Computed values

Q: What does r2SCAN give for a (11-20) film of YbZnSn (about 9 Å thick)?
A: The work function is 3.76 eV.

Q: What does GAM give for GeMgO4Zn [Imma] (remark: doubtful: it includes the strain energy of another functional's geometry)?
A: The formation energy is -1.69 eV/atom.

Q: What does MACE-MPA-0 (machine-learned potential) give for a neutral Ni-site vacancy (V_Ni) in Fe2Hf3Ni [P4/mmm] (24-atom simulation cell, with respect to the elemental phases)?
A: The formation energy is 1.61 eV.

Task: estimate the LDA result for the (101) surface of CaCu8As4 [I4/m] (3.6 Å film) (remark: doubtful: it includes the strain energy of another functional's geometry).
Answer: surface energy 1.33 J/m2

Q: What does HISS give for a (110) slab of Ag3Al2Cu (roughly 9 angstroms thick, using the ordered phase's crystallographic axes, outermost silver atoms replaced by iridium) (remark: doubtful)?
A: The density of states within about 0.2 eV of the Fermi level is 0.399 states/eV per atom.

Q: What does rev-vdW-DF2 give for a 2D sheet of magnesium tungstate [C2/c] (2-layer slab)?
A: The ionization energy is 8.58 eV.

Q: What does optPBE-vdW give for La6NbO12 [R-3]?
A: The calculated band gap is 0.00 eV.

Task: estimate the r2SCAN+rVV10 result for a neutral H interstitial in GeSi11 [R3] (48-atom cell, Si-rich).
Answer: formation energy 1.69 eV